First-principles data

Formula, System, Method, Remark, "First (lowest) phonon-scattering resonance frequency, from phase shifts, whether sharp or broad [THz]"
zinc-blende aluminum arsenide, "P replacing Al (PAl), charge-neutral", r2SCAN + T-matrix, not checked against measurements, 2.0